RPA@r2SCAN run on cubic germanium monoselenide in F-43m, No. 216 finished: E − E(Pmma) = 439.3 meV atom⁻¹
RPA@r2SCAN run on rhombohedral NbPt in R-3m, No. 166 finished: E − E(Pmma) = 324.9 meV atom⁻¹
PET-OMAD-S (machine-learned potential) run on orthorhombic MoCu in Pnma, No. 62 finished: E − E(Pmma) = 16.27 meV atom⁻¹